| formula | space group | method | remark | result |
|---|---|---|---|---|
| Zr2VPd4As4 | Pm | r²SCAN | - | elastic constant C11 179 GPa; elastic constant C12 98.6 GPa; elastic constant C13 87.2 GPa; elastic constant C22 194 GPa; elastic constant C23 98.1 GPa; elastic constant C33 238 GPa |
| RhAgIn₂ | P4/mmm | r²SCAN | elastically unstable | elastic constant C11 114 GPa; elastic constant C12 116 GPa; elastic constant C13 96.3 GPa; elastic constant C33 108 GPa; elastic constant C44 39.7 GPa; elastic constant C66 42.2 GPa |
| Ca₂Pt₂ZnSn₃ | Cm | r²SCAN | - | elastic constant C44 65.0 GPa; elastic constant C55 41.9 GPa; elastic constant C66 33.3 GPa; elastic constant C15 6.7 GPa; elastic constant C25 1.3 GPa; elastic constant C35 5.0 GPa |
| LaYMgAl | F-43m | r²SCAN | - | elastic constant C11 71.5 GPa; elastic constant C12 37.9 GPa; elastic constant C44 53.7 GPa |
| La₄Ni₂Zn₃ | P2/m | r²SCAN | - | elastic constant C44 27.3 GPa; elastic constant C55 18.0 GPa; elastic constant C66 25.6 GPa; elastic constant C15 2.7 GPa; elastic constant C25 3.6 GPa; elastic constant C35 -3.3 GPa |
| VSbTe₄ | C2/m | r²SCAN+rVV10 | - | elastic constant C46 -1.3 GPa |
| TaMoB₃ | Cmcm | r²SCAN | - | elastic constant C44 231 GPa; elastic constant C55 257 GPa; elastic constant C66 234 GPa |
| NaSnSb | P6₃mc | r²SCAN+rVV10 | - | elastic constant C11 61.7 GPa; elastic constant C12 17.3 GPa; elastic constant C13 17.4 GPa; elastic constant C33 29.8 GPa; elastic constant C44 14.7 GPa |
| Ca₂ZnSi₂ | C2/m | r²SCAN | - | elastic constant C46 -9.8 GPa |
| Mg₂ZrPt₃ | P-3m1 | r²SCAN | - | elastic constant C11 203 GPa; elastic constant C12 123 GPa; elastic constant C13 98.9 GPa; elastic constant C33 228 GPa; elastic constant C44 20.2 GPa; elastic constant C14 28.7 GPa |
| SnSiO3 | P2/c | r²SCAN | - | elastic constant C11 63.7 GPa; elastic constant C12 17.2 GPa; elastic constant C13 27.2 GPa; elastic constant C22 117 GPa; elastic constant C23 19.5 GPa; elastic constant C33 104 GPa |
| BaMnSn₂F₈ | P-1 | r²SCAN+U+rVV10 | - | elastic constant C45 1.6 GPa; elastic constant C46 0.5 GPa; elastic constant C56 1.1 GPa |
| Zn6InGa2 | P4/mmm | r²SCAN | - | elastic constant C11 114 GPa; elastic constant C12 39.8 GPa; elastic constant C13 52.2 GPa; elastic constant C33 104 GPa; elastic constant C44 13.1 GPa; elastic constant C66 4.8 GPa |
| SrRhIrGe₂ | I-4m2 | r²SCAN | - | elastic constant C11 219 GPa; elastic constant C12 80.1 GPa; elastic constant C13 56.1 GPa; elastic constant C33 110 GPa; elastic constant C44 66.6 GPa; elastic constant C66 93.8 GPa |
| cubic CsFeO₂ | - | r²SCAN+U | - | elastic constant C11 93.9 GPa; elastic constant C12 76.3 GPa; elastic constant C44 40.1 GPa |
| orthorhombic perovskite potassium calcium fluoride | - | r²SCAN | - | elastic constant C11 87.1 GPa; elastic constant C12 29.4 GPa; elastic constant C13 46.0 GPa; elastic constant C22 93.3 GPa; elastic constant C23 33.1 GPa; elastic constant C33 77.5 GPa |